Simulation summary

Crystal  Symmetry  Functional  Formation enthalpy [eV per atom]
FePdAu  Cmcm  DFT-r2SCAN  -0.05
monoclinic Ga4 La3 Zn2  C2/m, #12  DFT-r2SCAN  -0.66
Zr2Co15Ni2  R-3m  DFT-r2SCAN  -0.07
tetragonal Au4 Bi1 Sb1 Sn2  I4/mmm, #139  DFT-r2SCAN  -0.04
orthorhombic Al3 Ni1 Zr1  Pnma, #62  DFT-r2SCAN  -0.60
rhombohedral Au1 Ga1 Mg1 Zn1  R3m, #160  DFT-r2SCAN  -0.27
rhombohedral As3 P1 Te4 Y8  R-3m, #166  r2SCAN+rVV10  -1.79
tetragonal Ga1 Pd1 Zr4  P4/mcc, #124  DFT-r2SCAN  -0.49
orthorhombic Nb2 W1  Fmmm, #69  DFT-r2SCAN  -0.02
tetragonal As1 La5 Ni2  I4/mcm, #140  DFT-r2SCAN  -0.54
rhombohedral C18 La11 Mn3  R-3, #148  DFT-r2SCAN  -0.38
tetragonal Al1 La2 Ni4 P3  P-4m2, #115  DFT-r2SCAN  -0.98